Simulation summary

Task: estimate the ωB97M-V/SMD//B3LYP-D4 result for the second transition state in the aqueous cleavage of the Si-As bond of SiF3-AsH2 (a cluster model of arsenic-doped silicon) by water (3 further explicit waters, in pure water, associative path; at this point: H transfer).
Answer: Si–As(leaving group) Wiberg bond index 0.90, IAO atomic charge at the Si centre 1.72 e and IAO charge q(As) of the leaving atom -0.15 e